{"formula": "VRuNiGa intermetallic", "sg": "I-4m2, no. 119", "case": "Fe_Ni defect, 1 in 8", "xc": "r2SCAN meta-GGA", "lattice parameter along the a axis [angstrom]": 3.855, "unit-cell parameter c [angstrom]": 6.840, "average bond length at the dopant site (12 nearest neighbors) [angstrom]": 2.635, "ΔV_atom/V_atom [%]": 0.297}
{"formula": "Mn4RuCo3 intermetallic", "sg": "Pmmm, no. 47", "case": "Ag_Ru defect, 1 in 4", "xc": "DFT (PBEsol)", "lattice parameter along the a axis [angstrom]": 2.859, "lattice parameter b [angstrom]": 4.063, "unit-cell parameter c [angstrom]": 8.085, "average bond length at the dopant site (14 nearest neighbors) [angstrom]": 2.693, "ΔV_atom/V_atom [%]": 1.447}